DFT results

## ZrTi2Ni2Pd2As4 (Pm)
DFT-r2SCAN results
stiffness coefficient c11: 194 GPa
stiffness coefficient c12: 104 GPa
stiffness coefficient c13: 97.3 GPa
stiffness coefficient c22: 204 GPa
stiffness coefficient c23: 113 GPa
stiffness coefficient c33: 265 GPa

## Sr₂Ag(AsO₄)₂ (C2/m, no. 12)
DFT-r2SCAN results
stiffness coefficient c11: 123 GPa
stiffness coefficient c12: 46.6 GPa
stiffness coefficient c13: 38.3 GPa
stiffness coefficient c22: 124 GPa
stiffness coefficient c23: 26.1 GPa
stiffness coefficient c33: 93.6 GPa

## V₆AuSb (Pm3̄, no. 200)
DFT-r2SCAN results
stiffness coefficient c11: 273 GPa
stiffness coefficient c12: 63.6 GPa
stiffness coefficient c44: 65.9 GPa

## Sm₃NiAlS₇ (P6₃, no. 173)
DFT-r2SCAN results
stiffness coefficient c11: 112 GPa
stiffness coefficient c12: 34.9 GPa
stiffness coefficient c13: 50.8 GPa
stiffness coefficient c33: 101 GPa
stiffness coefficient c44: 39.1 GPa

## Y₄CuO₇ (C2/m, no. 12)
DFT-r2SCAN results
stiffness coefficient c11: 287 GPa
stiffness coefficient c12: 167 GPa
stiffness coefficient c13: 87.8 GPa
stiffness coefficient c22: 283 GPa
stiffness coefficient c23: 60.2 GPa
stiffness coefficient c33: 182 GPa

## Sr₂Ru₂Ga₃ (C2/m, no. 12)
DFT-r2SCAN results
stiffness coefficient c46: 7.5 GPa

## CaZnSiO₄ (Cmcm, no. 63)
DFT-r2SCAN results
stiffness coefficient c44: 22.4 GPa
stiffness coefficient c55: 52.2 GPa
stiffness coefficient c66: 29.0 GPa

## Ta₅WAs₂ (Immm, no. 71)
DFT-r2SCAN results
stiffness coefficient c11: 290 GPa
stiffness coefficient c12: 164 GPa
stiffness coefficient c13: 96.3 GPa
stiffness coefficient c22: 363 GPa
stiffness coefficient c23: 160 GPa
stiffness coefficient c33: 323 GPa